First-principles data

Calculations on Cu₂O₂S (space group No. 82) with r2SCAN+D4 yield a crystallographic density D_x of 4.50 g/cm^3 and an energy above the lowest-energy combination of other phases of 100 meV/atom.

Calculations on HoPd₅Ge (space group No. 123) with DFT (r2SCAN) yield a crystallographic density D_x of 10.97 g/cm^3 and an electronic density of states at the Fermi level N(E_F) of 0.148 per eV per atom.